Calculations on vanadyl molybdate in P4/n, No. 85 with r2SCAN+U+rVV10 yield an avg. spin mag. moment per V (own + induced) of 1 μ_B.
With r2SCAN+U, we obtain for TiGeVO₆ in P4₂nm, No. 102 an avg. spin mag. moment per V (own + induced) of 1 μ_B.
With r2SCAN, we obtain for Mg14CoVO16 in Pmmm an avg. spin mag. moment per Co (own + induced) of 2.81 μ_B and an avg. spin mag. moment per V (own + induced) of 2.83 μ_B.
With r2SCAN, we obtain for Sr2La4Mg2RuO12 in I4/mmm an avg. spin mag. moment per Ru (own + induced) of 1.98 μ_B.
Calculations on ScVCu4Al2 in P4/mmm with r2SCAN yield an avg. spin mag. moment per V (own + induced) of 1.8 μ_B.
Calculations on La2MgIrO6 in P21/c with r2SCAN yield an avg. spin mag. moment per Ir (own + induced) of 1 μ_B.
Calculations on CH₇ClCuN₂O₆ in Pnma, No. 62 with r2SCAN+U+rVV10 yield an avg. spin mag. moment per Cu (own + induced) of 1 μ_B.
Calculations on calcium manganite in Cmcm, No. 63 with r2SCAN yield an avg. spin mag. moment per Mn (own + induced) of 2.92 μ_B.
Calculations on Fr₂LiGdBr₆ in Fm3̄m, No. 225 with r2SCAN+rVV10 yield an avg. spin mag. moment per Gd (own + induced) of 7 μ_B.
Calculations on AlMoO(PO4)2 in P4/ncc with r2SCAN+U yield an avg. spin mag. moment per Mo (own + induced) of 1 μ_B.
Calculations on ZnVO₃ in P1̄, No. 2 with r2SCAN+U yield an avg. spin mag. moment per V (own + induced) of 1 μ_B.
With r2SCAN, we obtain for MnRhSbO₆ in P3̄1c, No. 163 an avg. spin mag. moment per Mn (own + induced) of 2.99 μ_B.
Calculations on Ag₅CoF₈ in I4̄, No. 82 with r2SCAN+U yield an avg. spin mag. moment per Co (own + induced) of 3 μ_B.
With r2SCAN+U+rVV10, we obtain for Cs2CdVBr6 in Fm-3m an avg. spin mag. moment per V (own + induced) of 3 μ_B.
Calculations on PdV₂S₄ in P1̄, No. 2 with r2SCAN yield an avg. spin mag. moment per V (own + induced) of 1.9 μ_B.
With r2SCAN+U+rVV10, we obtain for TlCu(SO4)(OH) in P21/m an avg. spin mag. moment per Cu (own + induced) of 1 μ_B.